DFT results

Crystal, System, Theory, Remark, Migration barrier of the pair of substitutional Pd and a vacancy on Ir sites (along [-101]) [eV], Migration barrier of the pair of substitutional Pd and a vacancy on Ir sites (along [1-21]) [eV]
migration of palladium in the plane of the coincidence interface between Ir(111) and the Ti-terminated (111) face of TiN, "matched at 16:13 surface cells, rotated by 13.9°, TiN strained by 0.8% and 0.8%", PBEsol, "the same calculation in r2SCAN missed its lab check; an idealized interface; metastable, as the host can rebuild around the defect", 2.46, 2.46